With r2SCAN+rVV10, we obtain for the ZrSSe-on-SnS2 bilayer, with the ZrSSe layer ordered Se-Zr-S upward, going from AbC AcB to AbC BaC stacking by sliding (registry given bottom first, anions in caps, strained to a shared lattice constant a) (remark: not checked against measurements) a lattice const. of 3.692 Å, a biaxial strain ε applied to the SnS2 layer of 1.02 %, a (a − a0)/a0 of the ZrSSe (Se-Zr-S from the bottom) layer under biaxial strain of -1.09 %, a size of the electrostatic potential jump across an isolated ZrSSe layer strained to this lattice of 0.051 V, a change in the electrostatic potential jump, upper minus lower vacuum of -113.6 mV and a switchable 2D polarisation (half the magnitude of the change in vertical dipole per unit area) of 0.503 pC/m.

Calculations on a bilayer of GaSe-type GaInSe2 (Se-Ga-In-Se from the bottom) on ZrSe2 sliding from AbC AbbA to AbC BccB stacking (sites lettered from the bottom, anions in capitals, strained to a common lattice) with r2SCAN+rVV10 (remark: not checked against measurements) yield a lattice const. of 3.832 Å, a biaxial strain ε applied to the ZrSe2 layer of 1.07 %, a biaxial strain of the GaSe-type GaInSe2 (Se-Ga-In-Se from the bottom) layer of -1.04 %, a magnitude of the electrostatic potential step across a lone GaSe-type GaInSe2 layer on this lattice of 0.293 V, a change in the electrostatic potential jump, upper minus lower vacuum of -29.5 mV and a switchable 2D polarisation (half the magnitude of the change in vertical dipole per unit area) of 0.131 pC/m.